| Compound | Symmetry | System | Functional | Remark | ΔEf relative to the most stable Ti site (Al-rich limit set by E_f = 0 for a native defect) [eV] | ΔEf relative to the most stable Ti site (Nb-rich limit set by E_f = 0 for a native defect) [eV] | ΔEf relative to the most stable Ti site (midpoint chemical potentials) [eV] |
|---|---|---|---|---|---|---|---|
| Al3Nb | I4/mmm | Ti on Al's site, the 2b Al site, D022 structure | RPBE | not checked against measurements | 2.92 | 0.00 | 1.02 |